Relaxed structures from a DFT study of these cases:
- bis(acetylacetonato)dicarbonylruthenium adsorbed on bare Pt(111)
- the reaction Ru(acac)2(CO)2 → C12H13O6Ru* + H* (by C-H scission; Ru(acac)2(CO)2 = bis(acetylacetonato)dicarbonylruthenium) on bare Pt(111)
- the reaction Ru(acac)2(CO)2 → Ru(acac)2(CO)* + CO* (Ru(acac)2(CO)2 = bis(acetylacetonato)dicarbonylruthenium) on bare Pt(111)
- the reaction Ru(acac)2(CO)2 → Ru(acac)(CO)2* + acac* (Ru(acac)2(CO)2 = bis(acetylacetonato)dicarbonylruthenium) on bare Pt(111)

They can include metastable forms and reference structures, such as a clean host or a free molecule. Learned potentials proposed many of the starting structures, and made any amorphous part.

A molecule (C12H14O6Ru), relaxed in r2SCAN+rVV10:
33
C12H14O6Ru
Ru -0.317 1.298 -0.536
C 2.831 -1.676 -0.682
C 2.067 -0.454 -0.26
O 0.993 -0.254 -0.91
C 2.566 0.344 0.775
C 1.988 1.509 1.294
C 2.671 2.22 2.428
O 0.913 2.072 0.911
H 3.118 -1.573 -1.73
H 2.177 -2.547 -0.616
H 3.721 -1.84 -0.079
H 3.494 0.025 1.228
H 1.99 2.264 3.28
H 3.595 1.732 2.727
H 2.88 3.249 2.134
C -2.884 -1.31 -2.809
C -2.18 -0.716 -1.622
O -1.498 0.32 -1.9
C -2.328 -1.323 -0.369
C -1.737 -0.924 0.834
C -2.016 -1.704 2.086
O -0.956 0.067 0.994
H -3.486 -2.176 -2.544
H -3.519 -0.552 -3.269
H -2.141 -1.6 -3.554
H -2.963 -2.197 -0.33
H -1.071 -2.038 2.517
H -2.485 -1.045 2.82
H -2.66 -2.562 1.908
C 0.403 2.378 -1.865
O 0.849 3.043 -2.686
C -1.609 2.588 -0.193
O -2.407 3.383 0.02

A slab (C12H14O6Pt100Ru), relaxed in r2SCAN+rVV10 with the first 50 atoms held:
133
Lattice="13.878 0 0 -6.939 12.0187 0 0 0 30" pbc="T T F"
Pt 0 1.602 6
Pt 2.776 1.602 6
Pt 5.551 1.602 6
Pt 8.327 1.602 6
Pt 11.102 1.602 6
Pt -1.388 4.006 6
Pt 1.388 4.006 6
Pt 4.163 4.006 6
Pt 6.939 4.006 6
Pt 9.715 4.006 6
Pt -2.776 6.41 6
Pt 0 6.41 6
Pt 2.776 6.41 6
Pt 5.551 6.41 6
Pt 8.327 6.41 6
Pt -4.163 8.814 6
Pt -1.388 8.814 6
Pt 1.388 8.814 6
Pt 4.163 8.814 6
Pt 6.939 8.814 6
Pt -5.551 11.217 6
Pt -2.776 11.217 6
Pt 0 11.217 6
Pt 2.776 11.217 6
Pt 5.551 11.217 6
Pt 1.388 0.801 8.266
Pt 4.163 0.801 8.266
Pt 6.939 0.801 8.266
Pt 9.715 0.801 8.266
Pt 12.49 0.801 8.266
Pt 0 3.205 8.266
Pt 2.776 3.205 8.266
Pt 5.551 3.205 8.266
Pt 8.327 3.205 8.266
Pt 11.102 3.205 8.266
Pt -1.388 5.609 8.266
Pt 1.388 5.609 8.266
Pt 4.163 5.609 8.266
Pt 6.939 5.609 8.266
Pt 9.715 5.609 8.266
Pt -2.776 8.012 8.266
Pt 0 8.012 8.266
Pt 2.776 8.012 8.266
Pt 5.551 8.012 8.266
Pt 8.327 8.012 8.266
Pt -4.163 10.416 8.266
Pt -1.388 10.416 8.266
Pt 1.388 10.416 8.266
Pt 4.163 10.416 8.266
Pt 6.939 10.416 8.266
Pt 0.013 0.009 10.5
Pt 11.107 0.006 10.505
Pt -1.386 2.414 10.501
Pt 1.405 2.426 10.546
Pt 4.167 2.411 10.498
Pt 6.95 2.411 10.491
Pt 9.72 2.417 10.502
Pt -2.765 4.833 10.496
Pt 5.531 4.818 10.548
Pt 8.335 4.833 10.492
Pt -4.176 7.244 10.503
Pt -1.38 7.223 10.489
Pt -5.551 9.639 10.505
Pt -2.792 9.643 10.504
Pt -0.002 9.609 10.493
Pt 2.789 9.611 10.499
Pt 5.56 9.614 10.498
Pt -1.39 12.015 10.496
Pt 1.389 12.017 10.502
Pt 2.777 0.065 10.565
Pt 0.029 4.797 10.552
Pt 2.763 4.821 10.594
Pt 1.429 7.196 10.552
Pt 4.169 7.187 10.581
Pt 6.896 7.199 10.556
Pt 4.257 3.984 12.741
Pt 1.353 8.884 12.75
Pt -0.043 1.583 12.755
Pt 5.622 1.58 12.759
Pt 8.363 1.602 12.79
Pt 11.094 1.611 12.794
Pt -1.457 4.029 12.792
Pt 7.026 3.997 12.757
Pt 9.727 4.027 12.783
Pt 8.367 6.45 12.784
Pt -2.792 6.452 12.787
Pt -0.076 6.45 12.768
Pt -1.412 8.847 12.783
Pt -4.164 8.864 12.8
Pt 4.197 8.871 12.766
Pt 6.97 8.869 12.792
Pt 0.001 11.239 12.787
Pt 2.782 11.239 12.786
Pt 5.563 11.236 12.783
Pt -5.526 11.269 12.811
Pt -2.77 11.252 12.804
Pt 1.244 4.013 12.945
Pt 2.81 1.679 12.972
Pt 2.757 6.441 12.963
Pt 5.62 6.438 13.032
O 3.946 3.645 14.729
C 2.921 2.703 14.848
C 2.589 6.963 14.824
C 1.55 3.304 14.913
H 0.8 2.516 15.043
C 5.862 6.153 14.993
O 1.901 7.705 15.414
Ru 3.998 5.609 15.485
O 6.848 6.297 15.618
H 4.251 1.25 15.707
H -0.857 3.955 15.74
H 2.526 0.882 15.934
C 3.269 1.68 15.906
C 1.262 4.373 15.877
H -0.414 5.653 16.035
C -0.165 4.614 16.265
O 2.132 5.064 16.442
O 4.198 7.284 16.654
H 3.301 2.188 16.877
O 4.853 4.545 16.967
H -0.262 4.49 17.346
H 5.565 9.335 17.668
C 4.808 7.363 17.766
C 5.368 4.98 18.054
H 3.909 9.232 18.241
H 6.816 3.457 18.327
C 4.889 8.76 18.305
C 5.377 6.302 18.477
C 5.997 3.908 18.891
H 5.267 3.12 19.084
H 5.255 8.784 19.329
H 5.855 6.527 19.418
H 6.375 4.297 19.833

A slab (C12H14O6Pt100Ru), relaxed in r2SCAN+rVV10 with the first 50 atoms held:
133
Lattice="13.878 0 0 -6.939 12.0187 0 0 0 30" pbc="T T F"
Pt 0 1.602 6
Pt 2.776 1.602 6
Pt 5.551 1.602 6
Pt 8.327 1.602 6
Pt 11.102 1.602 6
Pt -1.388 4.006 6
Pt 1.388 4.006 6
Pt 4.163 4.006 6
Pt 6.939 4.006 6
Pt 9.715 4.006 6
Pt -2.776 6.41 6
Pt 0 6.41 6
Pt 2.776 6.41 6
Pt 5.551 6.41 6
Pt 8.327 6.41 6
Pt -4.163 8.814 6
Pt -1.388 8.814 6
Pt 1.388 8.814 6
Pt 4.163 8.814 6
Pt 6.939 8.814 6
Pt -5.551 11.217 6
Pt -2.776 11.217 6
Pt 0 11.217 6
Pt 2.776 11.217 6
Pt 5.551 11.217 6
Pt 1.388 0.801 8.266
Pt 4.163 0.801 8.266
Pt 6.939 0.801 8.266
Pt 9.715 0.801 8.266
Pt 12.49 0.801 8.266
Pt 0 3.205 8.266
Pt 2.776 3.205 8.266
Pt 5.551 3.205 8.266
Pt 8.327 3.205 8.266
Pt 11.102 3.205 8.266
Pt -1.388 5.609 8.266
Pt 1.388 5.609 8.266
Pt 4.163 5.609 8.266
Pt 6.939 5.609 8.266
Pt 9.715 5.609 8.266
Pt -2.776 8.012 8.266
Pt 0 8.012 8.266
Pt 2.776 8.012 8.266
Pt 5.551 8.012 8.266
Pt 8.327 8.012 8.266
Pt -4.163 10.416 8.266
Pt -1.388 10.416 8.266
Pt 1.388 10.416 8.266
Pt 4.163 10.416 8.266
Pt 6.939 10.416 8.266
Pt 0.007 0.008 10.504
Pt 8.326 0.028 10.533
Pt 11.105 0.011 10.502
Pt 1.389 2.41 10.491
Pt 4.192 2.389 10.535
Pt 12.473 2.413 10.503
Pt -0.019 4.809 10.501
Pt 2.778 4.801 10.513
Pt 5.558 4.804 10.505
Pt 8.334 4.817 10.492
Pt 11.089 4.806 10.506
Pt -4.155 7.226 10.504
Pt -1.397 7.219 10.497
Pt 1.369 7.207 10.497
Pt 4.148 7.211 10.505
Pt 6.941 7.219 10.505
Pt -5.554 9.62 10.51
Pt -0.003 9.635 10.489
Pt 2.772 9.622 10.497
Pt 5.548 9.616 10.507
Pt -2.778 9.654 10.546
Pt 5.533 0.019 10.598
Pt 6.945 2.386 10.556
Pt 9.676 2.398 10.557
Pt -4.146 12.005 10.561
Pt 6.992 4.075 12.746
Pt 0.041 11.164 12.748
Pt -0.031 1.613 12.789
Pt 2.688 1.621 12.75
Pt 11.119 1.614 12.787
Pt -1.415 4.024 12.802
Pt 1.313 4.026 12.795
Pt 9.734 4.047 12.805
Pt 4.045 4.1 12.75
Pt -2.783 6.427 12.801
Pt -0.024 6.414 12.796
Pt 5.54 6.445 12.773
Pt 8.327 6.435 12.793
Pt 2.731 6.458 12.797
Pt -4.192 8.803 12.791
Pt -1.4 8.794 12.753
Pt 1.393 8.799 12.776
Pt 4.166 8.816 12.793
Pt 6.929 8.825 12.8
Pt -5.598 11.218 12.801
Pt 2.804 11.194 12.774
Pt 5.542 11.22 12.789
Pt 5.556 1.612 12.905
Pt 8.375 1.609 13.022
Pt -2.825 11.218 13.022
C 5.343 2.518 14.583
C 8.577 1.447 14.994
O 4.635 3.4 14.968
C -2.755 11.067 15.174
H -3.505 10.289 15.327
H -1.94 8.497 15.467
C -1.401 10.587 15.463
O -0.396 11.334 15.479
Ru 6.672 1.381 15.575
O 9.589 1.39 15.597
H -5.241 11.824 15.62
H -0.19 8.835 15.664
C 3.793 0.268 15.91
H 2.087 1.527 15.851
C -1.199 9.172 15.898
O 7.084 3.358 16.038
H 8.782 5.375 16.091
C 2.335 0.507 16.158
O 4.605 1.057 16.423
H 7.219 5.799 16.763
C 7.779 3.763 17.019
C 8.123 5.219 16.952
H -1.321 9.161 16.989
H 2.149 0.439 17.233
O 7.324 0.87 17.404
H 8.616 5.571 17.856
C 8.216 2.973 18.091
C 7.957 1.616 18.233
H 8.786 3.457 18.87
H 9.196 0.153 19.127
C 8.445 0.88 19.444
H 7.621 0.32 19.888
H 8.879 1.549 20.182

A slab (C12H14O6Pt100Ru), relaxed in r2SCAN+rVV10 with the first 50 atoms held:
133
Lattice="13.878 0 0 -6.939 12.0187 0 0 0 30" pbc="T T F"
Pt 0 1.602 6
Pt 2.776 1.602 6
Pt 5.551 1.602 6
Pt 8.327 1.602 6
Pt 11.102 1.602 6
Pt -1.388 4.006 6
Pt 1.388 4.006 6
Pt 4.163 4.006 6
Pt 6.939 4.006 6
Pt 9.715 4.006 6
Pt -2.776 6.41 6
Pt 0 6.41 6
Pt 2.776 6.41 6
Pt 5.551 6.41 6
Pt 8.327 6.41 6
Pt -4.163 8.814 6
Pt -1.388 8.814 6
Pt 1.388 8.814 6
Pt 4.163 8.814 6
Pt 6.939 8.814 6
Pt -5.551 11.217 6
Pt -2.776 11.217 6
Pt 0 11.217 6
Pt 2.776 11.217 6
Pt 5.551 11.217 6
Pt 1.388 0.801 8.266
Pt 4.163 0.801 8.266
Pt 6.939 0.801 8.266
Pt 9.715 0.801 8.266
Pt 12.49 0.801 8.266
Pt 0 3.205 8.266
Pt 2.776 3.205 8.266
Pt 5.551 3.205 8.266
Pt 8.327 3.205 8.266
Pt 11.102 3.205 8.266
Pt -1.388 5.609 8.266
Pt 1.388 5.609 8.266
Pt 4.163 5.609 8.266
Pt 6.939 5.609 8.266
Pt 9.715 5.609 8.266
Pt -2.776 8.012 8.266
Pt 0 8.012 8.266
Pt 2.776 8.012 8.266
Pt 5.551 8.012 8.266
Pt 8.327 8.012 8.266
Pt -4.163 10.416 8.266
Pt -1.388 10.416 8.266
Pt 1.388 10.416 8.266
Pt 4.163 10.416 8.266
Pt 6.939 10.416 8.266
Pt 1.409 2.396 10.498
Pt 4.194 2.4 10.496
Pt 6.981 2.377 10.536
Pt -2.743 4.782 10.533
Pt 0.001 4.77 10.546
Pt 2.801 4.807 10.496
Pt 5.586 4.8 10.493
Pt 8.367 4.784 10.501
Pt -4.126 7.191 10.519
Pt -1.372 7.185 10.539
Pt 1.412 7.196 10.491
Pt 4.183 7.21 10.505
Pt 6.958 7.202 10.494
Pt -5.538 9.597 10.502
Pt -2.753 9.6 10.507
Pt 0.029 9.605 10.498
Pt 2.803 9.63 10.496
Pt 5.563 9.617 10.506
Pt -6.923 12.008 10.497
Pt -4.145 12.005 10.504
Pt -1.369 12.002 10.501
Pt 8.351 0.015 10.567
Pt 11.127 0.041 10.58
Pt 9.721 2.362 10.588
Pt 12.483 2.393 10.56
Pt 9.707 4.014 12.73
Pt 0.092 1.541 12.755
Pt 2.839 1.569 12.781
Pt 5.567 1.568 12.77
Pt 1.546 3.99 12.775
Pt 4.242 3.989 12.785
Pt 6.957 3.992 12.769
Pt -2.722 6.418 12.843
Pt 0.118 6.441 12.789
Pt 2.853 6.4 12.801
Pt 5.594 6.399 12.791
Pt 8.343 6.399 12.769
Pt -4.129 8.807 12.785
Pt -1.338 8.804 12.794
Pt 1.446 8.787 12.781
Pt 4.221 8.783 12.798
Pt 6.989 8.778 12.794
Pt 2.813 11.139 12.793
Pt -5.499 11.181 12.788
Pt -2.737 11.187 12.797
Pt 0.024 11.165 12.784
Pt 5.618 11.162 12.793
Pt -1.187 4.03 12.88
Pt 11.129 1.539 13.001
Pt 8.313 1.538 13.056
Ru 11.025 3.55 14.928
C -0.912 3.863 14.878
C 11.368 1.614 15.044
H 6.873 1.295 15.145
C 7.918 1.637 15.114
O -2.988 5.671 15.113
H 2.591 11.083 15.244
H 0.849 10.928 15.42
H 5.851 3.396 15.54
H -3.935 8.08 15.47
H -2.185 8.188 15.469
C 7.969 3.056 15.571
O 9.014 3.719 15.632
O 0.018 3.995 15.574
O 11.668 0.751 15.77
C 1.749 11.301 15.919
C 8.621 0.758 16.147
C 6.727 3.661 16.135
C -3.041 7.831 16.054
H 6.822 4.741 16.222
C -2.943 6.351 16.206
H 1.923 10.789 16.864
O 11.333 3.46 16.959
H -3.068 8.342 17.013
H 6.594 3.225 17.134
O 9.004 1.263 17.183
C -2.81 5.785 17.47
C 11.257 4.428 17.776
H -2.822 6.47 18.305
C 11.407 4.012 19.209
H -1.484 3.564 19.344
H 10.672 3.235 19.424
H -2.592 4.844 19.898

A slab (C12H14O6Pt100Ru), relaxed in r2SCAN+rVV10 with the first 50 atoms held:
133
Lattice="13.878 0 0 -6.939 12.0187 0 0 0 30" pbc="T T F"
Pt 0 1.602 6
Pt 2.776 1.602 6
Pt 5.551 1.602 6
Pt 8.327 1.602 6
Pt 11.102 1.602 6
Pt -1.388 4.006 6
Pt 1.388 4.006 6
Pt 4.163 4.006 6
Pt 6.939 4.006 6
Pt 9.715 4.006 6
Pt -2.776 6.41 6
Pt 0 6.41 6
Pt 2.776 6.41 6
Pt 5.551 6.41 6
Pt 8.327 6.41 6
Pt -4.163 8.814 6
Pt -1.388 8.814 6
Pt 1.388 8.814 6
Pt 4.163 8.814 6
Pt 6.939 8.814 6
Pt -5.551 11.217 6
Pt -2.776 11.217 6
Pt 0 11.217 6
Pt 2.776 11.217 6
Pt 5.551 11.217 6
Pt 1.388 0.801 8.266
Pt 4.163 0.801 8.266
Pt 6.939 0.801 8.266
Pt 9.715 0.801 8.266
Pt 12.49 0.801 8.266
Pt 0 3.205 8.266
Pt 2.776 3.205 8.266
Pt 5.551 3.205 8.266
Pt 8.327 3.205 8.266
Pt 11.102 3.205 8.266
Pt -1.388 5.609 8.266
Pt 1.388 5.609 8.266
Pt 4.163 5.609 8.266
Pt 6.939 5.609 8.266
Pt 9.715 5.609 8.266
Pt -2.776 8.012 8.266
Pt 0 8.012 8.266
Pt 2.776 8.012 8.266
Pt 5.551 8.012 8.266
Pt 8.327 8.012 8.266
Pt -4.163 10.416 8.266
Pt -1.388 10.416 8.266
Pt 1.388 10.416 8.266
Pt 4.163 10.416 8.266
Pt 6.939 10.416 8.266
Pt 8.318 0.012 10.501
Pt 11.106 0.011 10.494
Pt -1.366 2.387 10.535
Pt 1.411 2.381 10.535
Pt 4.144 2.389 10.535
Pt 6.91 2.399 10.5
Pt 9.698 2.411 10.496
Pt -0.012 4.798 10.502
Pt 2.775 4.805 10.503
Pt 5.544 4.81 10.505
Pt 8.308 4.81 10.494
Pt 11.083 4.799 10.492
Pt -4.168 7.227 10.487
Pt -1.39 7.213 10.495
Pt 1.388 7.207 10.507
Pt 4.162 7.212 10.509
Pt -2.767 9.639 10.533
Pt 0.015 9.62 10.502
Pt 2.788 9.621 10.504
Pt -6.906 12.006 10.543
Pt -4.144 11.999 10.547
Pt 6.931 7.247 10.552
Pt 5.566 9.605 10.556
Pt 8.309 9.624 10.559
Pt -1.416 12.002 10.568
Pt -4.103 8.75 12.736
Pt 5.592 1.645 12.81
Pt 8.303 1.626 12.795
Pt 10.994 1.632 12.799
Pt -0.197 1.735 12.78
Pt 1.372 4.036 12.758
Pt 4.148 3.999 12.797
Pt 6.921 4.024 12.799
Pt 9.678 4.021 12.799
Pt -1.456 4.084 12.8
Pt -2.775 6.401 12.772
Pt 0.008 6.413 12.792
Pt 2.774 6.406 12.797
Pt 5.522 6.397 12.796
Pt 8.304 6.385 12.754
Pt -1.335 8.781 12.774
Pt 1.399 8.805 12.793
Pt 4.127 8.805 12.803
Pt -5.533 11.156 12.843
Pt 0.061 11.222 12.786
Pt 2.767 11.219 12.787
Pt 5.482 11.247 12.753
Pt 2.823 1.588 12.879
Pt 6.897 8.828 12.999
Pt -2.664 11.209 13.023
C 1.588 0.598 14.214
O 0.664 1.253 14.721
C -2.379 11.148 15.007
C 7.002 8.916 15.162
O -4.493 9.125 15.281
H 6.235 8.184 15.416
C 8.352 8.414 15.388
Ru -4.314 11.205 15.396
H 7.762 6.343 15.522
H 4.561 9.888 15.514
H 9.529 6.64 15.595
O -1.374 11.081 15.612
C 6.679 10.222 15.777
C 8.546 7.015 15.875
H 5.028 11.55 15.984
O 3.047 1.105 16.054
C 5.244 10.49 16.115
O -6.354 11.049 16.158
H 4.782 3.082 16.36
H 3.17 3.481 16.923
H 8.494 7.058 16.971
C 3.695 1.426 17.098
C 4.052 2.881 17.151
H 5.098 10.247 17.173
O -3.798 10.574 17.251
C 4.071 0.561 18.129
H 4.469 3.17 18.113
C -3.18 11.226 18.162
H 4.616 0.975 18.964
H -2.049 9.651 19.01
C -2.786 10.387 19.34
H -3.653 9.836 19.704
H -2.364 10.985 20.144

A slab (C12H14O6Pt100Ru), relaxed in r2SCAN+rVV10 with the first 50 atoms held:
133
Lattice="13.878 0 0 -6.939 12.0187 0 0 0 30" pbc="T T F"
Pt 0 1.602 6
Pt 2.776 1.602 6
Pt 5.551 1.602 6
Pt 8.327 1.602 6
Pt 11.102 1.602 6
Pt -1.388 4.006 6
Pt 1.388 4.006 6
Pt 4.163 4.006 6
Pt 6.939 4.006 6
Pt 9.715 4.006 6
Pt -2.776 6.41 6
Pt 0 6.41 6
Pt 2.776 6.41 6
Pt 5.551 6.41 6
Pt 8.327 6.41 6
Pt -4.163 8.814 6
Pt -1.388 8.814 6
Pt 1.388 8.814 6
Pt 4.163 8.814 6
Pt 6.939 8.814 6
Pt -5.551 11.217 6
Pt -2.776 11.217 6
Pt 0 11.217 6
Pt 2.776 11.217 6
Pt 5.551 11.217 6
Pt 1.388 0.801 8.266
Pt 4.163 0.801 8.266
Pt 6.939 0.801 8.266
Pt 9.715 0.801 8.266
Pt 12.49 0.801 8.266
Pt 0 3.205 8.266
Pt 2.776 3.205 8.266
Pt 5.551 3.205 8.266
Pt 8.327 3.205 8.266
Pt 11.102 3.205 8.266
Pt -1.388 5.609 8.266
Pt 1.388 5.609 8.266
Pt 4.163 5.609 8.266
Pt 6.939 5.609 8.266
Pt 9.715 5.609 8.266
Pt -2.776 8.012 8.266
Pt 0 8.012 8.266
Pt 2.776 8.012 8.266
Pt 5.551 8.012 8.266
Pt 8.327 8.012 8.266
Pt -4.163 10.416 8.266
Pt -1.388 10.416 8.266
Pt 1.388 10.416 8.266
Pt 4.163 10.416 8.266
Pt 6.939 10.416 8.266
Pt 0.007 0.011 10.507
Pt 11.121 0.009 10.503
Pt 1.396 2.392 10.492
Pt 4.172 2.397 10.505
Pt 6.944 2.405 10.507
Pt 9.726 2.395 10.503
Pt -2.747 4.795 10.534
Pt 2.774 4.802 10.504
Pt 5.562 4.82 10.505
Pt 8.338 4.807 10.497
Pt -4.141 7.203 10.49
Pt 1.365 7.193 10.534
Pt 4.16 7.211 10.511
Pt 6.948 7.229 10.498
Pt -5.539 9.618 10.496
Pt -2.738 9.596 10.548
Pt 2.784 9.61 10.492
Pt 5.563 9.63 10.501
Pt -4.152 12.002 10.504
Pt -1.379 12.017 10.51
Pt 1.394 12.008 10.504
Pt -1.37 2.44 10.558
Pt -0.014 4.81 10.557
Pt -1.358 7.217 10.599
Pt -0.018 9.605 10.559
Pt 1.433 3.924 12.747
Pt -2.836 6.404 12.749
Pt 2.922 6.459 12.749
Pt 1.452 8.877 12.749
Pt 0.034 1.564 12.804
Pt 2.806 1.588 12.793
Pt 5.576 1.602 12.8
Pt 8.343 1.606 12.788
Pt 11.113 1.58 12.786
Pt 4.211 3.996 12.774
Pt 6.95 4 12.793
Pt 9.69 3.993 12.773
Pt 5.621 6.422 12.797
Pt 8.319 6.411 12.777
Pt -4.172 8.834 12.755
Pt 6.958 8.83 12.797
Pt 4.222 8.862 12.794
Pt -5.527 11.213 12.801
Pt -2.764 11.247 12.792
Pt 2.807 11.236 12.788
Pt 5.585 11.228 12.803
Pt 0.031 11.253 12.801
Pt 0.013 6.399 12.905
Pt -1.398 3.96 13.021
Pt -1.36 8.854 13.024
C 0.903 6.136 14.585
C -1.651 3.867 14.992
O 2.018 6.31 14.974
C -1.524 8.866 15.176
H -1.824 9.905 15.328
O -2.47 6.691 15.497
C -2.616 7.934 15.472
H -4.159 9.444 15.462
O 11.662 3.024 15.593
Ru -0.747 5.544 15.573
H 9.14 7.759 15.675
H 0.353 10.656 15.656
H 1.66 9.457 15.788
C -3.943 8.469 15.902
C -0.271 8.597 15.912
H 1.603 1.67 16.039
O 0.761 4.186 16.004
C 0.669 9.739 16.153
O 0.006 7.5 16.426
H 2.794 2.807 16.641
C 1.842 2.33 16.88
C 0.769 3.371 16.976
H -3.892 8.59 16.992
H 0.755 9.898 17.231
O -1.493 5.224 17.409
H 1.931 1.74 17.79
C -0.118 3.387 18.06
C -1.154 4.296 18.227
H 0.022 2.643 18.831
H 10.843 4.017 19.157
C -2.01 4.246 19.456
H -2.023 5.228 19.93
H -1.663 3.499 20.165

A slab (C12H14O6Pt100Ru), relaxed in r2SCAN+rVV10 with the first 50 atoms held:
133
Lattice="13.878 0 0 -6.939 12.0187 0 0 0 30" pbc="T T F"
Pt 0 1.602 6
Pt 2.776 1.602 6
Pt 5.551 1.602 6
Pt 8.327 1.602 6
Pt 11.102 1.602 6
Pt -1.388 4.006 6
Pt 1.388 4.006 6
Pt 4.163 4.006 6
Pt 6.939 4.006 6
Pt 9.715 4.006 6
Pt -2.776 6.41 6
Pt 0 6.41 6
Pt 2.776 6.41 6
Pt 5.551 6.41 6
Pt 8.327 6.41 6
Pt -4.163 8.814 6
Pt -1.388 8.814 6
Pt 1.388 8.814 6
Pt 4.163 8.814 6
Pt 6.939 8.814 6
Pt -5.551 11.217 6
Pt -2.776 11.217 6
Pt 0 11.217 6
Pt 2.776 11.217 6
Pt 5.551 11.217 6
Pt 1.388 0.801 8.266
Pt 4.163 0.801 8.266
Pt 6.939 0.801 8.266
Pt 9.715 0.801 8.266
Pt 12.49 0.801 8.266
Pt 0 3.205 8.266
Pt 2.776 3.205 8.266
Pt 5.551 3.205 8.266
Pt 8.327 3.205 8.266
Pt 11.102 3.205 8.266
Pt -1.388 5.609 8.266
Pt 1.388 5.609 8.266
Pt 4.163 5.609 8.266
Pt 6.939 5.609 8.266
Pt 9.715 5.609 8.266
Pt -2.776 8.012 8.266
Pt 0 8.012 8.266
Pt 2.776 8.012 8.266
Pt 5.551 8.012 8.266
Pt 8.327 8.012 8.266
Pt -4.163 10.416 8.266
Pt -1.388 10.416 8.266
Pt 1.388 10.416 8.266
Pt 4.163 10.416 8.266
Pt 6.939 10.416 8.266
Pt 2.775 0.001 10.509
Pt 8.33 0.003 10.504
Pt -1.381 2.397 10.503
Pt 1.387 2.407 10.511
Pt 4.156 2.4 10.508
Pt 6.938 2.404 10.511
Pt 9.719 2.405 10.509
Pt 0.008 4.818 10.505
Pt 2.775 4.814 10.504
Pt 5.55 4.8 10.509
Pt 8.324 4.809 10.51
Pt 11.1 4.807 10.506
Pt -4.165 7.214 10.51
Pt -1.386 7.205 10.513
Pt 4.165 7.207 10.505
Pt 6.942 7.214 10.509
Pt -5.544 9.621 10.507
Pt -2.764 9.611 10.507
Pt 5.551 9.614 10.498
Pt -6.936 12.015 10.509
Pt -1.386 12.013 10.499
Pt 4.163 12.009 10.503
Pt 1.388 7.239 10.57
Pt 0.021 9.596 10.563
Pt 2.751 9.604 10.55
Pt 4.193 8.821 12.747
Pt 0.01 1.594 12.792
Pt 2.777 1.599 12.798
Pt 5.545 1.613 12.788
Pt 8.33 1.612 12.792
Pt 11.108 1.603 12.785
Pt -1.39 3.991 12.763
Pt 1.393 3.996 12.794
Pt 4.169 3.997 12.794
Pt 6.942 4.006 12.797
Pt 9.711 4.005 12.791
Pt -2.781 6.406 12.793
Pt -0.014 6.386 12.809
Pt 2.784 6.379 12.783
Pt 5.564 6.402 12.783
Pt 8.331 6.406 12.796
Pt -4.168 8.813 12.795
Pt -1.415 8.806 12.792
Pt 6.957 8.813 12.787
Pt -5.547 11.217 12.798
Pt -2.78 11.218 12.785
Pt -0.005 11.247 12.759
Pt 2.789 11.237 12.784
Pt 5.561 11.222 12.792
Pt 1.376 8.802 13.041
C 1.48 8.97 15.213
H 4.162 8.968 15.22
H 0.029 11.207 15.199
H 2.006 9.925 15.272
H 4.375 7.212 15.515
O -1.277 4.26 15.583
C 2.337 7.856 15.623
H -1.543 10.46 15.619
C 0.104 9.096 15.707
C 3.803 8.1 15.782
C -0.474 10.469 15.832
C -0.715 5.164 16.007
O 1.923 6.731 15.986
O -0.607 8.173 16.166
H 3.961 8.289 16.852
H -0.339 10.758 16.882
Ru 0.144 6.466 17.034
O 1.169 4.945 17.919
H 3.485 3.588 18.145
C -1.292 6.338 18.192
O 1.072 7.884 18.232
C 2.152 5.131 18.704
O -2.176 6.278 18.917
C 2.909 3.878 19.028
C 2.026 7.612 19.035
H 2.852 9.575 19.052
H 2.209 3.068 19.234
C 2.575 6.349 19.259
C 2.574 8.8 19.769
H 3.589 4.011 19.865
H 3.409 6.298 19.944
H 3.432 8.549 20.387
H 1.788 9.221 20.399
